First-principles data

Q: What does r²SCAN+rVV10 give for triclinic IrSBr$_5$ (space group P-1)?
A: The energy relative to competing phases is 5 meV atom⁻¹.

Task: estimate the r²SCAN+rVV10 result for orthorhombic K$_2$NaInBi$_2$ (space group Ibam).
Answer: net magnetization 0.00 Bohr magnetons per atom